Simulation summary

DFT-LDA predicts that the Sr-Pd-Au-Ga compound Sr₂Pd₅AuGa₂ (P4mm) has a density of states within about 0.4 eV of the Fermi level of 0.355 states/eV per atom.